Simulation summary

| compound | space group | functional | incompressibility [GPa] |
|---|---|---|---|
| Sc3Bi2Te | C2/m | r2SCAN+rVV10 | 67 |
| Cs2ZnZrSe4 | Fddd | r2SCAN+rVV10 | 17 |
| Cu2ZnSnTeSe3 | P1, #1 | r2SCAN | 60 |
| Zr5ZnSb3 | P63/mcm, #193 | r2SCAN | 122 |
| Y3GaO6 | Cmc21, #36 | r2SCAN+rVV10 | 154 |
| Ca3InN | Pm-3m, #221 | r2SCAN | 53 |
| AgCd2AlS4 | I-4, #82 | r2SCAN | 65 |
| La5Pd5Cu2 | C2/m, #12 | r2SCAN | 75 |
| CuSnIrS4 | Imma, #74 | r2SCAN+rVV10 | 101 |
| PrRhGe3 | I4mm, #107 | r2SCAN | 107 |
| MgPdF6 | R-3, #148 | r2SCAN | 39 |
| Li2SrBr4 | Pnma | r2SCAN+rVV10 | 27 |
| Co2Pt | Pnma | r2SCAN | 219 |
| CaAlO(BO3) | Ccc2, #37 | r2SCAN | 94 |
| ScNi6Ge4 | R-3m, #166 | r2SCAN | 163 |
| Sc2SO6 | P212121, #19 | r2SCAN | 182 |
| ilmenite-type MnGeO3 | R-3, #148 | r2SCAN+U | 184 |
| Ni3TeO6 | R3 | r2SCAN+U | 182 |
| Bi2Fe2Ga2O9 | Pbam, #55 | r2SCAN+U | 95 |
| Cs2GeS3 | C2/m, #12 | r2SCAN+rVV10 | 18 |
| PbCuAsS3 | Pmn21, #31 | r2SCAN+rVV10 | 36 |
| NiTa2O6 | P42/mnm | r2SCAN | 210 |
| TaSe | R-3m, #166 | r2SCAN+D4 | 53 |
| Ti2NbSn | Cmcm | r2SCAN | 137 |